Compound; System; Theory; Remark; Electronic energy difference E(quintet) − E(singlet) [eV]
gaseous Co(EtCp)(OH)⁺; singlet, cation of: (ethylcyclopentadienyl)(hydroxo)cobalt; B2GP-PLYP-D3(BJ)//ωB97X-D3(BJ); a ground state's spin is unsure; 1.53